β-Si3N4(0001) with 6.0 OH and 6.0 NH per nm², carrying the product of O-H* + Ru(cymene)(chd) → O-Ru(cymene)(chd·H)*, reaction Ru(cymene)(chd·H)* + H2 → Ru(chd·H)(H2)* + cymene, 1.50 nm² cell by HSE06-D3(BJ)//r2SCAN+rVV10 (remark: not checked against measurements; a lower path may exist; from a constrained structure, not a true saddle; the slab has a lower form) → reaction barrier from the adsorbed state 1.38 eV, energy of the transition state with respect to the separated reactants 1.27 eV
clean W(110), reaction HfCl4 → HfCl3* + Cl* at a full inhibitor layer of imidazole (bound by imidazole → C3H3N2* + ½ H2; 6.1 per nm²), 1.48 nm² cell by r2SCAN+rVV10 (remark: the inhibitors move aside, over an unknown barrier) → atoms-in-molecules (AIM) charge of the reacting W atom at the transition state 0.34 e, atoms-in-molecules (AIM) charge of the reacting Hf atom at the transition state 2.34 e, atoms-in-molecules (AIM) charge of the reacting Cl atom at the transition state -0.67 e
Cu2O(100) with 5.6 bridging OH per nm² (a model of copper's native oxide), carrying the product of O-H* + Ru(acac)2(CO)2 → O-Ru(acac)(CO)2* + Hacac, H2 adsorbed, 1.43 nm² cell by transition-state theory on optB88-vdW//r2SCAN+rVV10 (remark: not checked against measurements; the precursor's own reaction is doubtful; the reference surface relaxed to a lower form) → Arrhenius activation energy of molecular desorption at 250 °C 0.42 eV, base-10 logarithm of the rate constant for desorption of the intact molecule in s⁻¹ at 150 °C 10.5, base-10 logarithm of the rate constant for desorption of the intact molecule in s⁻¹ at 250 °C 11.5, base-10 logarithm of the rate constant for desorption of the intact molecule in s⁻¹ at 350 °C 12.1, base-10 logarithm of the rate constant for desorption of the intact molecule in s⁻¹ at 450 °C 12.6
clean TiN(100), reaction [C6H5N]H* + NiCp2 → [C6H5N]Ni(C5H5)* + CpH (NiCp2 = bis(cyclopentadienyl)nickel) at a full inhibitor layer of aniline (bound by aniline → C6H6N* + ½ H2; 4.5 per nm²), less one molecule per cell,, 1.78 nm² cell, gas at 10 Pa by transition-state theory on rev-vdW-DF2//r2SCAN+rVV10 (remark: not checked against measurements; a spectator ligand has slipped on or left its metal; with estimated vibrations) → Arrhenius activation energy referenced to the adsorbed state at 250 °C 3.00 eV, log10 of the surface reaction rate constant relative to the adsorbed state, k in s⁻¹, T = 250 °C -16.0, log10 of the rate constant of the reverse reaction in s⁻¹ at 250 °C 8.4, log10 of the probability of reaction per gas-surface collision at 250 °C -27.9
clean Ru(0001), H2O adsorbed on a full inhibitor layer of pivalic acid (bound by tBuCOOH → C5H9O2* + ½ H2; 3.8 per nm²), 1.57 nm² cell by r2SCAN+rVV10 → minimum interatomic distance between O of the adsorbed molecule and Ru of the substrate surface 2.21 Å, minimum interatomic distance between H of the adsorbed molecule and O of the substrate surface 1.77 Å, net Bader charge of the adsorbed molecule 0.06 e
hydroxylated α-cristobalite SiO₂(101) (4.9 single silanols/nm²), HfCl4 adsorbed on a full inhibitor layer of (dimethylamino)trimethylsilane (bound by SiMe3(NMe2) + H* → SiC3H9* + C2H7N; 2.5 per nm²), 1.63 nm² cell by ωB97M-V//r2SCAN+rVV10 (remark: not checked against measurements) → adsorption energy for molecular (undissociated) adsorption, negative if favourable -0.42 eV
amorphous HfO2 with 6.7 OH per nm², reaction InCp → In* + C5H5* (InCp = (cyclopentadienyl)indium), 1.19 nm² cell by r2SCAN+rVV10 (remark: not checked against measurements; one patch of a glass that a learned potential made) → energy change of reaction from isolated reactants to adsorbed products -0.36 eV
hydroxylated (0001) surface of hexagonal La₂O₃ with 10.0 OH groups per nm², reaction O-H* + Hf(NMe2)4 → O-Hf(NMe2)3* + HNMe2 (Hf(NMe2)4 = tetrakis(dimethylamido)hafnium) at a full inhibitor layer of aniline (bound by aniline + OH* → C6H6N* + H2O; 3.3 per nm²), 1.20 nm² cell by rev-vdW-DF2//r2SCAN+rVV10 (remark: not checked against measurements; a product has no bond to the surface, and might desorb; a surface atom is drawn up, over an unknown barrier; the slab has a lower form; the surface has many forms, and lower ones may exist) → energy change of reaction from isolated reactants to adsorbed products 1.34 eV
F-terminated amorphous Al₂O₃ (7.2 F nm⁻²), HfCl4 adsorbed on a full inhibitor layer of aniline (bound by aniline → aniline*; 0.9 per nm²), 1.11 nm² cell, gas at 10 Pa by transition-state theory on rev-vdW-DF2//r2SCAN+rVV10 (remark: not checked against measurements; one patch of a glass that a learned potential made; the slab has a lower form; with estimated vibrations) → log₁₀ of the equilibrium fractional surface coverage of the undissociated molecule at 250 °C, reactions excluded -4.0
bare Cu(111), reaction C6H5S* + H2O → PhSH + OH* at a full inhibitor layer of benzenethiol (bound by PhSH → C6H5S* + ½ H2; 5.4 per nm²), 1.48 nm² cell by r2SCAN+rVV10 → H–S separation at the saddle point for the bond that forms 1.48 Å, O–H separation at the saddle point for the bond that breaks 1.40 Å, S-Cu interatomic distance at the TS geometry (min. of 3 bonds broken in the reaction) 2.59 Å, longest of the 3 scissile S–Cu bond lengths in the TS geometry 2.99 Å, TS imaginary frequency (lower bound) 397 cm^-1, zero-point energy correction to the transition-state energy relative to the separated reactants -0.07 eV
AlN(0001), with NH2 on three in four of the top Al atoms and NH3 on the rest, carrying the product of N-H* + MoO2(acac)2 → N-MoO(OH)(acac)2*, reaction MoO(OH)(acac)2* + H2 → (MoO(OH)(acac)2·H2)* (with its H-H bond parted), 1.00 nm² cell by r2SCAN+rVV10 (remark: the polar slab has an unscreened field; the precursor's own reaction is doubtful; the reference surface relaxed to a lower form) → H-O distance at the transition state (a bond that the reaction forms, shorter of two) 1.21 Å, H-O distance at the transition state (a bond that the reaction forms, longer of two) 1.35 Å, H-H separation in the transition state, bond broken in the reaction 1.10 Å, TS imaginary frequency (lower bound) 1510 cm^-1
wurtzite CoO(0001) with 5.7 bridging OH per nm² (a model of native cobalt oxide), reaction Ru(tmm)(CO)3 → Ru(tmm)(CO)2* + CO (Ru(tmm)(CO)3 = tricarbonyl(trimethylenemethane)ruthenium) at a full inhibitor layer of ethanol (bound by EtOH + OH* → C2H5O* + H2O; 5.7 per nm²), less one molecule per cell,, 1.40 nm² cell by HSE06-D3(BJ)//r2SCAN+rVV10 (remark: not checked against measurements) → energy change of reaction from isolated reactants to adsorbed products 1.91 eV, reaction energy from the separated reactants to the separated products 1.92 eV
hydroxylated rutile-type SnO₂(110) with 4.7 μ1-OH and 4.7 μ2-OH per nm², reaction O-H* + MoOCl4 → O-MoOCl3* + HCl, 1.29 nm² cell by r2SCAN+rVV10 (remark: other bonds change too; sensitive to the slab's thickness) → interatomic distance across the newly formed Mo–O bond in the relaxed product 1.77 Å
Mo(110), with half a layer of O in threefold hollows (2×1), tricarbonyl(trimethylenemethane)ruthenium adsorbed on a full inhibitor layer of aniline (bound by aniline → C6H6N* + ½ H2; 3.9 per nm²), 1.82 nm² cell by optB88-vdW//r2SCAN+rVV10 (remark: not checked against measurements) → adsorption energy for molecular (undissociated) adsorption, negative if favourable -0.58 eV
amorphous MoO₃ slab with a surface OH density of 4.1 per nm², modeling the native oxide on molybdenum, reaction [C4H10O3P]* + Ru(tmm)(CO)3 → [C4H10O3P]Ru(tmm)(CO)2* + CO (Ru(tmm)(CO)3 = tricarbonyl(trimethylenemethane)ruthenium) at a full inhibitor layer of butylphosphonic acid (bound by BuPO3H2 + OH* → PC4H10O3* + H2O; 3.4 per nm²), less one molecule per cell,, 1.46 nm² cell, gas at 10 Pa by transition-state theory on HSE06-D3(BJ)//r2SCAN+rVV10 (remark: not checked against measurements; a structure isn't fully relaxed; from a constrained structure, not a true saddle; its electronic state is in doubt; may be too low, as electrons probably enter the slab's coarsely sampled conduction band; one patch of a glass that a learned potential made; the reference layer relaxed to a lower form; with estimated vibrations) → Arrhenius activation energy referenced to the adsorbed state at 250 °C 2.00 eV, log10 of the surface reaction rate constant relative to the adsorbed state, k in s⁻¹, T = 250 °C -6.1, log10 of the rate constant of the reverse reaction in s⁻¹ at 250 °C 4.3, log10 of the probability of reaction per gas-surface collision at 250 °C -19.0
disordered RuO₂ on Ru(0001) with an OH density of 3.8 nm⁻² (ruthenium native-oxide model), reaction HfCp2Cl2 → Hf(C5H5)2Cl* + Cl* (HfCp2Cl2 = dichlorobis(cyclopentadienyl)hafnium), 1.57 nm² cell by r2SCAN+rVV10 (remark: not checked against measurements; one patch of a glass that a learned potential made) → energy change of reaction from isolated reactants to adsorbed products -1.60 eV
a-WO₃ surface (4.1 OH nm⁻²) representing the native oxide of tungsten, reaction Ru(tmm)(CO)3 → Ru(tmm)(CO)2* + CO (Ru(tmm)(CO)3 = tricarbonyl(trimethylenemethane)ruthenium) at a full inhibitor layer of 3-hexyne (bound by hexyne + H* → C6H11*; 2.7 per nm²), less one molecule per cell,, 1.46 nm² cell, gas at 10 Pa by transition-state theory on r2SCAN+rVV10 (remark: not checked against measurements; from a constrained structure, not a true saddle; one patch of a glass that a learned potential made; with estimated vibrations) → log10(r_net / s⁻¹) per site at 150 °C, competing reactions neglected -16.0, log10(r_net / s⁻¹) per site at 250 °C, competing reactions neglected -13.1, log10(r_net / s⁻¹) per site at 350 °C, competing reactions neglected -11.1
clean Rh(111), tricarbonyl(trimethylenemethane)ruthenium adsorbed on a full inhibitor layer of (dimethylamino)trimethylsilane (bound by SiMe3(NMe2) → SiC5H14N* + ½ H2; 2.0 per nm²), 0.99 nm² cell by rev-vdW-DF2//r2SCAN+rVV10 (remark: not checked against measurements; its electronic state is in doubt; r2SCAN+rVV10's magnetism here may be an artefact) → adsorption energy for molecular (undissociated) adsorption, negative if favourable -0.66 eV
2×1 reconstruction of Si(100) with one OH and one H coadsorbed on each dimer and OH at the same end of every dimer in a row, reaction Si-H* + RuCp2 → Si-Ru(C5H5)* + CpH (with further changes of bonds; RuCp2 = bis(cyclopentadienyl)ruthenium), 1.18 nm² cell by rev-vdW-DF2//r2SCAN+rVV10 (remark: not checked against measurements; other bonds change too) → reaction energy from the separated reactants to the separated products 0.53 eV
clean Ir(111), (cyclopentadienyl)tris(dimethylamido)hafnium adsorbed, 1.02 nm² cell, gas at 10 Pa by transition-state theory on rev-vdW-DF2//r2SCAN+rVV10 (remark: this method missed its lab check on desorption; crowded by its periodic images; the adsorbed molecule has a nearly broken bond) → log₁₀ of the equilibrium fractional surface coverage of the undissociated molecule at 250 °C, reactions excluded 0.0